At the r2SCAN with a full core hole level, an O atom (neighbours Ga at 1.81 Å (which has 4 O), Ga at 1.91 Å (3 O), Zn at 1.94 Å (4 O); 3.16 Å from the defect) at an O vacancy (charge 0; the missing O was bonded to 3 Ga; nearest metals Ga at 1.6 Å, Ga at 1.6 Å, Ga at 2.9 Å, Zn at 3.7 Å and Ga at 3.7 Å) in amorphous Ga-Zn oxide (Ga:Zn = 5:1) (remark: such values missed their lab check; a learned potential made the glass) shows a shift of the onset of the O K-edge absorption (relative to the same atom without the defect) of -0.64 eV and a shift of the centroid of the O K-edge absorption (relative to the same atom without the defect) of 0.00 eV.